Calculated properties

formula & symmetry & case & method & remark & result \\
\hline
amorphous Ga-Zn oxide (Ga:Zn = 1:2) & - & O atom (of a hydroxyl; neighbours Ga at 1.83 Å (which has 4 O), Zn at 1.98 Å (4 O); H at 1.002 Å; 1.0 Å from the defect) at an O vacancy holding two H (charge +2; as one H on metal and a hydroxyl; the missing O was bonded to 2 Ga and 1 Zn; nearest metals Ga at 1.9 Å, Ga at 1.9 Å, Ga at 2.9 Å, Zn at 3.0 Å and Zn at 3.3 Å) & LAK on r²SCAN geometries & such values missed their lab check; a learned potential made the glass & quadrupole coupling C_Q of ¹⁷O 5.38 MHz; field-gradient asymmetry η 0.65 \\
amorphous phase of In-Ga-Zn-O with 1:3:6 cation stoichiometry & - & O atom (bonded to 1 In and 3 Zn; 3.12 Å from the defect) at an O vacancy with one H 4.2 Å away (charge -1; as H on metal; the missing O was bonded to 1 Ga and 3 Zn; the metals nearest to the vacant site are Zn at 1.4 Å, Zn at 1.4 Å, Zn at 1.6 Å, Zn at 3.4 Å and Zn at 3.4 Å) & LAK on r²SCAN geometries & such values missed their lab check; a learned potential made the glass; metals trap two of the electrons, and in HSE06 such forms are almost never as stable as charge +1 & quadrupole coupling C_Q of ¹⁷O 2.11 MHz \\
β-Si$_{3}$N$_{4}$(0001) with 6.0 NH$_{2}$/nm² and 6.0 NH/nm² & - & band of the C-C stretch of CH2 bonded to C and Si (mixed with the rock of CH3 bonded to C; the higher in wavenumber of 2 such; one mode per cell) at the reacting site after the step N-H* + Si(nPr)Cl3 → N-Si(nPr)Cl2* + HCl, 1.5 nm² cell & DFT-PBEsol & the product may have lower forms & mean length of the stretching bonds 1.525 Å \\
one Cd atom on a free-standing octahedral (1T) SnS$_{2}$ monolayer missing one S atom from the upper face and a nearest S atom from the lower face & - & - & rev-vdW-DF2 on r²SCAN+rVV10 geometries & not checked against measurements & barrier to pass through the sheet from where it lands 0.79 eV \\
corundum (Al$_{2}$O$_{3}$) & - & Cl–Ga complex (Cl$_{\mathrm{O}}$–Ga$_{\mathrm{Al}}$), charge 0, spin 1/2, about C1 symmetry, nucleus: O with 3 Al at 1.81 to 1.93 Å and 1 Ga at 1.90 Å, 1.9 Å from the atom with the most spin & DFT-HSE06 & this charge is never the stable one & isotropic ¹⁷O hyperfine coupling a -155 MHz; axial ¹⁷O hyperfine coupling b (A∥ = a + 2b) -19.3 MHz; quadrupole coupling eQVzz/h of ¹⁷O 1.58 MHz; field-gradient asymmetry η 0.73; net spin on the atom (in its Voronoi cell) 0.117 electrons; net s spin on the atom (in its PAW sphere) 0.017 electrons \\
α-cristobalite SiO2(101) with 4.9 single silanols per nm² & - & band of the symmetric Mo-Cl stretch of Cl bonded to Mo (one mode per cell) at the reacting site before the step O-MoCl4* + SiH4 → O-MoHCl3* + SiH3Cl (earlier: MoCl5 binds at O-H and loses Cl as HCl), 1.6 nm² cell & DFT-PBEsol & such values missed their lab check in r2SCAN+rVV10 & harmonic wavenumber 403 cm-1 \\
reaction Ni(acac)2* → Ni(CH3C(O)CC(CH3)O)(acac)* + H* on Al/Ni-terminated NiAl(110) precovered with 3.0 C2H5 per nm² & - & 1.64 nm² cell, acac: acetylacetonate & harmonic transition-state theory on rev-vdW-DF2 & this method missed its lab check on clean surfaces' barriers; may be too fast, as any rise to the separated fragments isn't counted & log10 of the forward rate constant in s⁻¹ (200 °C) -7.7; log10 of the forward rate constant in s⁻¹ (300 °C) -4.4; log10 of the forward rate constant in s⁻¹ (400 °C) -2.1 \\
amorphous phase of In-Ga-Zn-O with 3:2:1 cation stoichiometry & - & O atom (bonded to 2 In and 1 Ga at 1.85 to 2.19 Å), defect-free, quenched sample 3 & DFT-r2SCAN & such values missed their lab check; a learned potential made the glass & quadrupole coupling C_Q of ¹⁷O 3.36 MHz; field-gradient asymmetry η 0.56 \\
Si(001)-(2×1) slab with the remaining surface sites passivated by hydrogen & - & band of the symmetric Si-H stretch of SiH3 bonded to Si (one mode per cell) at the reacting site after the step Si2H6(g) → SiH3* + SiH3* (at the two atoms of one dimer (bare Si and bare C)), 2.4 nm² cell & r²SCAN+rVV10 & the product may have lower forms & mean length of the stretching bonds 1.488 Å; Cartesian force constant between the bond's two atoms (along the bond) 16.3 eV/Å² \\
outward diffusion of O at the Mo/Si-terminated tetragonal MoSi$_{2}$(110) surface & - & the most weakly bound atom of an adsorbed layer of 9.3 O atoms/nm² (5 per cell), with the others left on the surface, from its most stable site 2.15 to 4.3 Å deep to that up to 2.15 Å deep & r²SCAN+rVV10 on rescaled rev-vdW-DF2 geometries & not checked against measurements; the saddle leads to a state with a displaced host atom; not the effective barrier, as the route passes a lower minimum that would trap the atom & energy of the saddle point relative to the starting site (without zero-point energy) 0.38 eV \\
product complex of the gas-phase protolysis Rh(hfac)(CO)2 + HI → RhI(CO)2 + Hhfac & - & singlet; Hhfac: hexafluoroacetylacetone (enol), hfac: hexafluoroacetylacetonate & r²SCAN-D4//ωB97X-D3(BJ) & not checked against measurements & enthalpy at 298 K relative to the separated reactants -30.2 kJ/mol \\
gaseous InCl(NEtMe) & - & name: chloro(ethylmethylamido)indium & binary-encounter-Bethe (BEB) theory on G0W0 levels//ωB97X-D3(BJ) & not checked against measurements & total electron-impact ionization cross section at 70 eV 19.7 Å²; total electron-impact ionization cross section at 100 eV 19.1 Å²; total electron-impact ionization cross section at 200 eV 15.1 Å²; total electron-impact ionization cross section at 500 eV 8.94 Å²; total electron-impact ionization cross section at 1000 eV 5.45 Å² \\
the reaction Ru(acac)2(CO)2* → Ru(acac)2(CO)* + CO* on Ru(10-15) precovered with 5.9 O per nm² & - & 1.69 nm² cell, acac: acetylacetonate & RPBE//rev-vdW-DF2 & the layer rearranges into a higher form than its reference, and a lower one may exist; the search may have missed a lower arrangement of the layer; the reactant is unbound in this method, so this means little; the top lies below the separated reactants or products & activation barrier from the adsorbed reactant -0.01 eV \\
wurtzite GaN & P63mc & Mn on Ga's site next to Sn on Ga's site, net spin 4 μB at charge +1 and 5 μB at charge 0 & DFT-HSE06 & such values missed their lab check & emission width at 0 K (electron capture at charge +1) 0.49 eV; emission width at 0 K (hole capture at charge 0) 0.42 eV \\
monoclinic HfO$_{2}$ & P2$_{1}$/c, no. 14 & W–vacancy complex (W$_{\mathrm{Hf}}$–V$_{\mathrm{O}}$), on the O site with 4 Hf neighbours at a mean 2.20 Å, net spin 2 μB at charge 0 and 3 μB at charge -1, in a metastable form at charge -1 & DD-r²SCAN & the host also self-traps holes; such values missed their lab check & emission width at 0 K (hole capture at charge -1) 0.46 eV \\
amorphous indium zinc oxide with an atomic In:Zn ratio of 2:1 & - & In atom (bonded to 4 O and 1 H; to 5 O without the defect; 2.08 Å from the defect) at an O vacancy holding two H (charge +2; as one H on metal and a hydroxyl; the missing O was bonded to 3 In and 1 Zn; nearest metals In at 2.1 Å, In at 2.1 Å, In at 2.6 Å, Zn at 2.9 Å and In at 3.2 Å) & DFT-r2SCAN & such values missed their lab check, which had only other elements; a learned potential made the glass & quadrupole coupling C_Q of ¹¹⁵In -159 MHz; field-gradient asymmetry η 0.74 \\
one additional C atom incorporated in an amorphous Ti$_{42}$C$_{17}$N$_{41}$ matrix & - & in one cell, at the highest saddle of the easiest endless path, with nearby atoms C 1.36, Ti 2.00, Ti 2.01, Ti 2.22 Å away, without zero-point energy & PBEsol on rescaled r²SCAN geometries & not checked against measurements; the glass itself settled at a saddle, which makes this unsure; an unconverged hop may be higher; exchange with the host's own atoms wasn't searched, and may be easier; for H in metallic glasses such barriers are mostly above the measured ones; a learned potential made the glass & activation energy of permeation (per atom, from diamond) 3.25 eV \\
gas-phase reaction Ti(NH$_{2}$)Cl$_{3}$ + NH$_{3}$ → Ti(NH$_{2}$)$_{2}$Cl$_{2}$ + HCl & - & - & r²SCAN-D4//ωB97X-D3(BJ) & the same calculation in ωB97M-V missed its lab check on transition metals' reaction enthalpies & reaction enthalpy at 298 K 71.6 kJ/mol \\
m-O$_{2}$Zr & - & Ge–Si complex (Ge$_{\mathrm{Zr}}$–Si$_{\mathrm{Zr}}$), charge +1, C1 symmetry, local vibrational mode: the 3rd highest of 3 & DFT-r2SCAN & its lab check passed, but had no case like this; may lie within the host's longitudinal optical band & isotope shift of the harmonic wavenumber (³⁰Si in place of ²⁸Si at the defect's Si) -9.9 cm-1 \\
amorphous Ga$_{2}$O$_{3}$ (a-Ga$_{2}$O$_{3}$) & - & O atom (bonded to 3 Ga; 3.54 Å from the defect) at interstitial H (charge +1; as a hydroxyl; nearest metals Ga at 2.3 Å, Ga at 2.4 Å, Ga at 2.4 Å, Ga at 2.5 Å and Ga at 2.9 Å) & DFT-r2SCAN & such values missed their lab check; a learned potential made the glass & quadrupole coupling C_Q of ¹⁷O 6.45 MHz; field-gradient asymmetry η 0.14 \\
gaseous Bi(vinyl) & - & name: vinylbismuth & binary-encounter-Bethe (BEB) theory on G0W0 levels//ωB97X-D3(BJ) & not checked against measurements & total electron-impact ionization cross section at 50 eV 10.7 Å²; total electron-impact ionization cross section at 70 eV 10.6 Å²; total electron-impact ionization cross section at 100 eV 9.82 Å²; total electron-impact ionization cross section at 200 eV 7.26 Å²; total electron-impact ionization cross section at 500 eV 4.04 Å²; total electron-impact ionization cross section at 1000 eV 2.40 Å² \\
the reaction CH3C(C)C(C)CH3* → CH3C(C)C(C)CH2* + H* on Al/Ru-terminated RuAl(110) & - & - & r²SCAN+rVV10//rev-vdW-DF2 & the same calculation in rev-vdW-DF2 missed its lab check; the slab's lower magnetic state isn't used & activation barrier from the adsorbed reactant 0.87 eV \\
amorphous phase of In-Ga-Zn-O with 1:1:2 cation stoichiometry & - & random atom, defect-free & LAK ΔSCF on r²SCAN geometries & not checked against measurements; a learned potential made the glass & scatter (1σ) of the core-level Zn 2p binding-energy shift (over 16 sites) 0.29 eV; core-level Zn 2p binding-energy shift (relative to its element's mean in the defect-free film, mean over the 11 sites where it's bonded to 4 O) -0.12 eV; core-level Zn 2p binding-energy shift (relative to its element's mean in the defect-free film, mean over the 5 sites where it's bonded to 5 O) 0.13 eV \\
amorphous indium zinc oxide with an atomic In:Zn ratio of 1:5 & - & Zn atom (bonded to 4 O; 2.40 Å from the defect) at interstitial H (charge +1; as a hydroxyl; nearest metals Zn at 2.3 Å, Zn at 2.4 Å, Zn at 2.6 Å, Zn at 2.7 Å and Zn at 2.8 Å) & HSE06 on r²SCAN geometries & such values missed their lab check; a learned potential made the glass; includes a lasting rearrangement of the glass & quadrupole coupling C_Q of ⁶⁷Zn -20.4 MHz \\
bilayer of a-Al$_{2}$O$_{3}$ on top of a-InGaZnO$_{4}$ & - & Ga atom (bonded to 3 O at 1.77 to 1.80 Å and 1 S at 2.28 Å; bonded to the added S; 1.0 Å into the amorphous InGaZnO4 from the interface) at an O vacancy with added S (charge +2; 1.6 Å into the amorphous InGaZnO4 from the interface) in a stack & HSE06 ΔSCF & atoms' shifts narrowly missed their lab check; one small model of the interface & core-level Ga 2p binding-energy shift (relative to the mean line inside the amorphous InGaZnO4 without the defect) 0.20 eV \\
C-substituted 2H-MoS$_{2}$ (P63/mmc, 2.08% of S replaced, N_C = 7.7×10²⁰ cm⁻³) & - & bulk layered crystal, periodic array of neutral dopants, at the undoped r2SCAN+rVV10 lattice, no spin-orbit coupling & TASK on r²SCAN+rVV10 geometries & not checked against measurements; the valence band edge is ill-defined & calculated mean energy of the impurity band in the gap (above the valence band edge) 0.50 eV; calculated bottom of the impurity band in the gap (above the valence band edge) 0.46 eV; calculated top of the impurity band in the gap (above the valence band edge) 0.59 eV; filling of the impurity band in the gap 0.0 %; share on C of the impurity band in the gap 19 %; share on C's neighbors of the impurity band in the gap 13 % \\
the gas-phase reaction AlH2(Me-amd) → AlH(CH3NC(CH2)NCH3) + H2 & - & Me-amd: N,N'-dimethylacetamidinate & PBE0-D3(BJ) & the same calculation in ωB97M-V missed its lab check on main-group barriers & activation entropy at 298 K and 1 bar (one step) -36 J/(mol K) \\
wurtzite ZnS with Cd on 8.33% of the cation sites & - & stress-free, one quasi-random Zn44Cd4S48 cell, uniform polarization reversal through the layered hexagonal structure & HSE06 on r²SCAN+rVV10 geometries & not checked against measurements & switching barrier 323.2 meV per formula unit \\
solid Cr(C5H5)(CO)3H & - & molecular crystal, space group P21/c, 4 formula units per primitive cell & r²SCAN+rVV10//rev-vdW-DF2 & the same calculation in rev-vdW-DF2 missed its lab check on differences between like compounds; melting and decomposition are ignored & log10 of the vapor pressure in Pa (0 °C) -1.1; log10 of the vapor pressure in Pa (25 °C) 0.3; log10 of the vapor pressure in Pa (50 °C) 1.5; log10 of the vapor pressure in Pa (100 °C) 3.3; sublimation temperature at a vapor pressure of 1 Torr 340 K \\
amorphous Si$_{44}$O$_{66}$ cell representing SiOₓ at x = 1.5 & - & reaction Si-Si + H2 → Si-H + H-Si of one molecule with one Si-Si bond, at one 2.36 Å bond picked for a low transition state and for a low product, with the attacked Si bonded to 2 O and 2 Si, and the leaving Si to 2 O and 2 Si at angles of 100°, 101° and 108° to the bond & PBE0-D3(BJ) on r²SCAN+rVV10 geometries & the glass is a bond-switching model; the highest of 2 saddles & calculated gap of the cell at Γ (at the transition state) 4.42 eV \\
amorphous indium zinc oxide with an atomic In:Zn ratio of 1:1 & - & Zn atom (with a share of the trapped electrons; neighbours O at 1.92 and 2.06 Å; nearest metal Zn at 2.54 Å; 2.66 Å from the defect) at an O vacancy holding one H (charge -1; as H on metal; the missing O was bonded to 1 In and 3 Zn; nearest metals Zn at 2.2 Å, Zn at 2.2 Å, Zn at 2.2 Å, In at 2.3 Å and Zn at 2.7 Å) & r²SCAN ΔSCF & not checked against measurements; a learned potential made the glass; it may ionize in a larger cell; metals trap two of the electrons, and in HSE06 such forms are almost never as stable as charge +1; without the cell's charged background, about 0.2 eV higher per unit of positive charge & core-level Zn 2p binding-energy shift (relative to its element's mean in the defect-free film) 0.55 eV \\
InGaZnO$_{4}$ (R3m) with [Lu_In] = 7.7×10²⁰ cm⁻³ (6.25% of all In sites) & - & crystal with Ga and Zn in separate layers, periodic array of neutral dopants, at the undoped r2SCAN lattice, no spin-orbit coupling & TASK on r²SCAN geometries & not checked against measurements & shift of the valence band edge on doping (aligned at the host's cores) -0.004 eV; spectral weight kept by the valence band edge 99 %; share of the valence band edge on Lu 0.0 %; shift of the conduction band edge on doping (aligned at the host's cores) 0.065 eV; spectral weight kept by the conduction band edge 99 %; share of the conduction band edge on Lu 0.6 % \\